Computed values

## In4Ga3BAl2Sb10 (C2)
r²SCAN results
mean interatomic distance between gallium and its 4 nearest neighbouring atoms: 2.667 Å
mean interatomic distance between boron and its 4 nearest neighbouring atoms: 2.374 Å

## GaInHgSe4 (C2)
r²SCAN results
mean interatomic distance between gallium and its 4 nearest neighbouring atoms: 2.424 Å

## Ga6PAs2Sb3 (Pm)
GGA-PBE results
mean interatomic distance between gallium and its 4 nearest neighbouring atoms: 2.576 Å

## Ga2AlIn3Se6 (Cm)
PBE+D3(BJ) results
mean interatomic distance between gallium and its 4 nearest neighbouring atoms: 2.571 Å
mean interatomic distance between aluminum and its 4 nearest neighbouring atoms: 2.529 Å

## GaAlIn2P3As (Cm)
r²SCAN results
mean interatomic distance between gallium and its 4 nearest neighbouring atoms: 2.397 Å
mean interatomic distance between aluminum and its 4 nearest neighbouring atoms: 2.401 Å

## InScGaAlO6 (Cm)
GGA-PBE results
mean interatomic distance between gallium and its 4 nearest neighbouring atoms: 1.866 Å
mean interatomic distance between scandium and its 4 nearest neighbouring atoms: 2.108 Å

## AlGa5P6 (Pm)
GGA-PBE results
mean interatomic distance between gallium and its 4 nearest neighbouring atoms: 2.384 Å

## AlGa2InP4 (Pm)
GGA-PBE results
mean interatomic distance between gallium and its 4 nearest neighbouring atoms: 2.412 Å
mean interatomic distance between indium and its 4 nearest neighbouring atoms: 2.522 Å

## InGa2AlP3As (Cm)
GGA-PBE results
mean interatomic distance between gallium and its 4 nearest neighbouring atoms: 2.420 Å
mean interatomic distance between indium and its 4 nearest neighbouring atoms: 2.559 Å

## GaAlIn2N4 (Pm)
LDA results
mean interatomic distance between gallium and its 4 nearest neighbouring atoms: 1.941 Å
mean interatomic distance between aluminum and its 4 nearest neighbouring atoms: 1.902 Å

## GaAl4InN6 (Cm)
GGA-PBE results
mean interatomic distance between gallium and its 4 nearest neighbouring atoms: 2.000 Å
mean interatomic distance between aluminum and its 4 nearest neighbouring atoms: 1.918 Å

## Al3GaPBi2Sb (Cm)
GGA-PBEsol results
mean interatomic distance between gallium and its 4 nearest neighbouring atoms: 2.626 Å
mean interatomic distance between aluminum and its 4 nearest neighbouring atoms: 2.632 Å

## GaAl2In3N6 (Cm)
GGA-PBEsol results
mean interatomic distance between gallium and its 4 nearest neighbouring atoms: 2.011 Å
mean interatomic distance between aluminum and its 4 nearest neighbouring atoms: 1.947 Å

## GaAlIn2Se2Te2 (Pm)
PBE+D3(BJ) results
mean interatomic distance between gallium and its 4 nearest neighbouring atoms: 2.542 Å
mean interatomic distance between aluminum and its 4 nearest neighbouring atoms: 2.638 Å

## Ga3AlZnCdO8 (Cm)
GGA-PBE results
mean interatomic distance between gallium and its 4 nearest neighbouring atoms: 1.988 Å
mean interatomic distance between aluminum and its 4 nearest neighbouring atoms: 1.843 Å

## GaAl3O6 (Cm)
GGA-PBE results
mean interatomic distance between gallium and its 4 nearest neighbouring atoms: 1.977 Å
mean interatomic distance between aluminum and its 4 nearest neighbouring atoms: 1.830 Å